With SevenNet-0+D3(BJ) (machine-learned potential), we obtain for Al3 Ga3 In1 P4 Sb3 [Cm, No. 8] (+3% (001) biaxial strain, out-of-plane dimension fixed) (remark: without LO-TO splitting) a highest zone-center phonon of 383 cm⁻¹.
With PET-OMat-S (machine-learned potential), we obtain for CaC2N2Se2 [C2/c] (remark: without LO-TO splitting) a highest zone-center phonon of 2051 cm⁻¹.